First-principles data

Task: estimate the DFT (PBEsol) result for Cs2LiAlCl6 (space group Fm-3m) (P = 1.5 GPa).
Answer: atomic volume 23.6 Å3/atom

Task: estimate the DFT (PBEsol) result for Li3Te (space group Pm-3m) (constrained to the Ag3Te lattice) (remark: doubtful).
Answer: average v_F 7.296 10⁵ m/s

Q: What does DFT (PBEsol) give for ordered Zn0.25Cd0.5Hg0.25Se (space group Cm)?
A: The isotropic aggregate V_S is 1.636 km s⁻¹ and the Debye temperature (elastic) is 183.3 K.

Task: estimate the DFT (r2SCAN) result for ferroelectric LiTaO3.
Answer: lowest Γ-point phonon frequency excluding acoustic modes (imaginary reported as negative) 144.8 cm-1, mean clamped-ion dielectric constant 4.627, mean long-wavelength refractive index 2.151 and optical birefringence (extraordinary minus ordinary) 0.009
As measured, LiTaO3 (R3c) has an electronic permittivity of 4.53 (single crystal, along c, 300 K, infrared reflectivity fit), a refractive index of 2.18 (single crystal, at 633 nm, listed as n0) and a size of the birefringence of 0.002 (stoichiometric, negative sign).

Task: estimate the hybrid DFT (HSE06) result for NbZr3C4 (space group Pmmm) (constrained to the NbTi3C4 lattice).
Answer: calculated bandgap 0.00 eV

Q: What does DFT (PBEsol) give for Mg2PtCu (space group P4/mmm) (remark: without LO-TO splitting)?
A: The top zone-centre optical mode is 302 cm-1.

Q: What does vdW-DF-cx give for SO2Cl2 (space group Fdd2) (remark: without LO-TO splitting)?
A: The top zone-centre optical mode is 1333 cm-1.

Task: estimate the r2SCAN0 result for InGa3P4 (space group P3m1) (-1.2% biaxial strain in the (10-10) plane).
Answer: atomic volume 21.0 Å3/atom